Formula  Case  Theory  Remark  Co 2p3/2 core-level binding energy (CLBE, Fermi-level reference, aligned to one measured peak) [eV]
pristine cobalt (0001) substrate  surface Co atom (bonded to 9 Co, and to Cl and Hf of the adsorbate; 0.1 Å above the adsorbate-free surface's top heavy atom) beside the adsorbed product of the step HfCl4 → HfCl3* + Cl*, 1.19 nm⁻² coverage  r2SCAN ΔSCF on r2SCAN+rVV10 geometries  its lab check passed, but had no case like this; its calibration, in a metal, may not carry over; the product may have lower forms; about the mean of a spin-split line  778.32